- C4 Sc4 V1 [C2/m, #12]: DFT-r2SCAN shear modulus 92 GPa, elastic modulus (E) 226 GPa
- CuZn2AlS4 [I-42m]: DFT-r2SCAN shear modulus 37 GPa, elastic modulus (E) 96 GPa
- Ti2ZnSb3 [P-4m2]: DFT-r2SCAN shear modulus 60 GPa, elastic modulus (E) 148 GPa
- B2 Cd15 Mg2 O32 Si6 [P-1, #2]: DFT-r2SCAN shear modulus 41 GPa, elastic modulus (E) 111 GPa
- As1 F1 O2 [Cc, #9]: r2SCAN+rVV10 shear modulus 71 GPa, elastic modulus (E) 155 GPa
- RhPdZnBi [Cmcm]: DFT-PBEsol shear modulus 45 GPa, elastic modulus (E) 122 GPa
- Rh1 Sm4 Sn4 [Pnma, #62]: DFT-r2SCAN shear modulus 37 GPa, elastic modulus (E) 95 GPa
- Ba6 Hf1 Mg2 Mn1 Mo2 O18 [Immm, #71]: r2SCAN+U shear modulus 89 GPa, elastic modulus (E) 220 GPa
- shcherbinaite (vanadium(V) oxide): r2SCAN+U shear modulus 35 GPa, elastic modulus (E) 88 GPa
- ordered Sn0.1Si0.9 [I-4, #82]: DFT-r2SCAN shear modulus 62 GPa, elastic modulus (E) 152 GPa
- Nd1 O12 Sb5 [R-3m, #166]: DFT-r2SCAN shear modulus 64 GPa, elastic modulus (E) 158 GPa
- P2 Te3 [P21/c, #14]: r2SCAN+rVV10 shear modulus 13 GPa, elastic modulus (E) 31 GPa